Calculated properties

At the hybrid DFT (HSE06) level, a neutral C monovacancy (V(C)) (next to 1 Ti and 5 Zr) in Zr2TiC2 in C2/m, No. 12 (30-atom host supercell) shows a mean density of states in a window of roughly ±0.4 eV centred on EF of 0.352 states/eV per atom.

According to hybrid DFT (HSE06), a neutral Cl monovacancy (V(Cl)) in ordered CsCl0.75Br0.25 in Pm-3m, No. 221 (32-atom host supercell) has a calculated largest spacing between adjacent energy levels near the Fermi level of 4.573 eV, a calculated energy gap between occupied and unoccupied states of 0.459 eV, a total magnetic moment per cell of 1 μB and a maximum local spin moment of 0.010 μB.

According to GFN1-xTB (tight binding), a B dopant on a C site (B(C)) (site 1 of 4) in ordered Si3.5Ge1.5C2 in P1, No. 1 (1/8 substitution) has a mean density of states in a window of roughly ±0.4 eV centred on EF of 0.110 states/eV per atom.

At the DFT (PBEsol) level, Ca3Zn2Cd2 in Immm, No. 71 shows an E_form of -0.27 eV atom⁻¹.

At the DFT (r2SCAN) level, neutral B at an interstitial site (B(i)) in Ta4CuTe4Se4 in I-4m2, No. 119 (26-atom cell, μi = μi(pure element)) shows a formation energy of 1.46 eV.

According to PET-OMat-S+D3(BJ) (machine-learned potential), an Y dopant on a Mg site (Y(Mg)) in chalcopyrite MgGeP2 (1/8 substitution) has a ΔE_sub of -0.45 eV.

At the HISS level, a sheet of Ti2MnTe6 in C2/m (2 layers) shows a calculated band gap of 0.00 eV.

According to r2SCAN+rVV10, a neutral As monovacancy (V(As)) (next to 1 B) in Al3B2As5 in Cm, No. 8 (30-atom cell, μi = μi(pure element)) (remark: doubtful: it includes the strain energy of another functional's geometry) has a formation energy of 3.60 eV.

At the TM level, an Er-on-In substitution (4-fold site) in indium(II) telluride in I4/mcm (site fraction 1/16) (remark: doubtful) shows a total magnetic moment per cell of 2.652 μB and a maximum local spin moment of 2.572 μB.

According to DFT (r2SCAN), ZnAl5S8 in I-4m2, No. 119 has a mean density of states in a window of roughly ±0.4 eV centred on EF of 0.165 states/eV per atom.

According to DFT (PBEsol), the Zr2IrZn (001) surface in P2_1/m, No. 11 (film 12.2 angstroms in thickness) has a specific surface energy of 2.18 J/m2.

According to DFT (r2SCAN), Ca8Pd3Au3Zn2 in Fmm2, No. 42 has a mean density of states in a window of roughly ±0.4 eV centred on EF of 0.470 states/eV per atom and a formation energy referenced to the Pmm2 phases of Ca4Au3Zn and Ca4Pd3Zn of -10.48 meV/atom.

According to SCAN, Sr2NiSi3 in Pmm2, No. 25 has a mean density of states in a window of roughly ±0.4 eV centred on EF of 0.380 states/eV per atom.

At the DFT (r2SCAN) level, a Pt dopant on a Ni site (Pt(Ni)) in ScNiSn in F-43m, No. 216 (1/8 substitution) shows a length of lattice vector a of 6.171 angstrom, a mean dopant–neighbour distance over the 8 closest atoms of 2.763 angstrom and a change in cell volume per atom of 1.611 %.

According to DFT (r2SCAN), a Pb dopant on an In site (Pb(In)) in ScIn2Hf4N7 in C2/m, No. 12 (1/4 substitution) has a mean density of states in a window of roughly ±0.4 eV centred on EF of 0.175 states/eV per atom.

According to hybrid DFT (HSE06), Rh3InGaS2 in R-3m has a calculated band gap of 0.00 eV.

At the DFT (r2SCAN) level, Ti2ZrMoSe7Te in Pm, No. 6 (remark: doubtful: it includes the strain energy of another functional's geometry) shows a formation energy referenced to the Pm phases of Ti2Zr2Se7Te and Ti2Mo2Se7Te of 35.93 meV/atom.

At the hybrid DFT (HSE06) level, a (100) surface slab of La2ScGe2 (~8 Å thick, indexed on the ordered crystal's axes) shows a calculated band gap of 0.00 eV.

According to DFT (PBEsol), Ni substituting for Co in ZrIrCo4 in F-43m (1 in 16) has a mean density of states in a window of roughly ±0.4 eV centred on EF of 1.282 states/eV per atom, a spin polarisation of the electronic states near the Fermi level of -55.31 %, a total magnetic moment per cell of 22.92 μB and a maximum local spin moment of 1.503 μB.

According to DFT (r2SCAN), Ag substituting for Ca in rock-salt CaO in Fm-3m (1 in 27) has a length of lattice vector a of 4.790 angstrom, a mean dopant–neighbour distance over the 6 closest atoms of 2.444 angstrom and a change in cell volume per atom of -0.303 %.

According to r2SCAN+D3(BJ), an atomically thin sheet of PtS2 in R-3m, No. 166 (2-layer stack) has an electron affinity of 4.74 eV.

At the hybrid DFT (HSE06) level, the Mg3La4Co2 (110) surface in P2/m, No. 10 (film 13.2 angstroms in thickness) shows a workfunction of 2.76 eV.

At the TM level, a neutral Sc-on-Ba antisite (site 1 of 2) in Ba3Sc2TaO9 in P-3m1 (30-atom cell) shows a mean density of states in a window of roughly ±0.4 eV centred on EF of 0.436 states/eV per atom.

Experimentally, bulk BaTiO3 (P4mm) has a smallest direct gap of 3.05 eV (298 K, optical absorption). According to HISS, the BaTiO3 (001) surface in C2/m, No. 12 (film 12.1 angstroms in thickness) has a calculated direct gap Eg,dir of 5.921 eV.

At the MACE-MPA-0 (machine-learned potential) level, PtAuAg2 in Pmm2, No. 25 shows a modulus of rigidity (Hill average) of 36.17 GPa, a Young's modulus E in the Hill approximation of 98.95 GPa, a VRH Poisson's ratio of 0.368, an aggregate compressional wave velocity VP of 3.438 km/s, a polycrystalline transverse sound velocity of 1.571 km/s and a Debye temperature (elastic) of 204.2 K.

According to DFT (r2SCAN), a Hf dopant on a Sc site (Hf(Sc)) in MgScRhIn3 in Pmma, No. 51 (1/4 substitution) has a mean density of states in a window of roughly ±0.4 eV centred on EF of 0.310 states/eV per atom.

According to DFT (r2SCAN), a neutral C monovacancy (V(C)) (site 4 of 4) in ordered Ge1.75Si0.25C in P3m1, No. 156 (36-atom cell, μi = μi(pure element)) has a formation energy of 0.93 eV.

According to DFT (PBEsol), a neutral Cu monovacancy (V(Cu)) in a sheet of Cu2MoCl6 (36-atom host supercell) has a total magnetic moment per cell of 7 μB and a maximum local spin moment of 1.540 μB.

At the rev-vdW-DF2 level, a sheet of MoReS4 in Pc (1 layer) shows a mean density of states in a window of roughly ±0.2 eV centred on EF of 0.535 states/eV per atom.

At the PBEsol+SOC level, an In dopant on an Al site (In(Al)) in MoCuAl2 in P4/mmm, No. 123 (25% In-doped) shows a mean density of states in a window of roughly ±0.4 eV centred on EF of 0.567 states/eV per atom, a total magnetic moment per cell of 0.001 μB and a maximum local spin moment of 0.000 μB.

According to DFT (r2SCAN), the Sc3P2 (010) surface in Pnma, No. 62 (film 5.6 angstroms in thickness) has a specific surface energy of 1.73 J/m2.

According to HSE12, a Cu dopant on a Mg site (Cu(Mg)) in AlB2-type MgB2 (12.5% Cu-doped) has a mean density of states in a window of roughly ±0.4 eV centred on EF of 0.159 states/eV per atom.